Calculated properties

With transition-state theory on optB88-vdW//r2SCAN+rVV10 (no better than guessing on published processes), we obtain for the initial uptake of WCl5 after the inhibitor acetylacetone (enol) (100 Pa; a full layer wherever it stays) on clean (110) surface of tungsten in comparison with amorphous SiO2 bearing 4.1 OH per square nanometer (gas-phase precursor at a pressure of 10 Pa) (remark: r2SCAN+rVV10 missed its lab check on sticking probabilities; first steps on ideal surfaces, not a film's selectivity; one patch of a glass that a learned potential made; the limits are for a further step that takes 1 s or no time; the slab has a lower form; this approach missed its lab check on selectivity; uptake on W(110) is rough) a minimum log10 ratio of the uptake rate on W(110) to that on SiO2 at 250 °C of -11.7, a minimum log10 ratio of the uptake rate on W(110) to that on SiO2 at 400 °C of -12.4, a minimum log10 ratio of the uptake rate on W(110) to that on SiO2 at 550 °C of -12.7, an upper estimate of log10 of the uptake rate on W(110) relative to SiO2 at 250 °C of -9.2, an upper estimate of log10 of the uptake rate on W(110) relative to SiO2 at 400 °C of -7.5 and an upper estimate of log10 of the uptake rate on W(110) relative to SiO2 at 550 °C of -6.2.